Formula, Symmetry, System, Method, Remark, Isotropic hyperfine coupling constant a_iso for ruthenium-101 [MHz], Dipolar hyperfine coupling T of ruthenium-101 (A∥ = a_iso + 2T) [MHz]
rutile TiO2, P42/mnm, "Ru on Ti's site, charge -1, spin 1/2, about D2h symmetry, nucleus: Ru with 6 O at 2.00 to 2.05 Å, part of the defect and with the most spin", PBEsol on HSE06 geometries, "transition-metal guests' couplings missed their lab check; the orbital term is left out, and may be large", 45.6, 28.9